r2SCAN+rVV10 gives KVN2 (potassium vanadium nitride) in P4/nmm an E_f of -0.95 eV per atom.
r2SCAN+rVV10 predicts that BaCu2Cl6 (barium copper chloride) in P2_1 has a theoretical Eg (direct) of 1.18 eV.
DD-r2SCANH with spin-orbit coupling predicts that alpha-BiTaO4 has an excess of the smallest direct bandgap over the fundamental bandgap at the DD-r2SCANH level of 0.00 eV.
DFT (r2SCAN) predicts that Sr2MnCd2As2O2 in I4/mmm has a D_calc of 6.06 g/cm³, an E_hull (compound itself excluded from the hull) of 53 meV per atom and a cohesion energy of 3.77 eV per atom.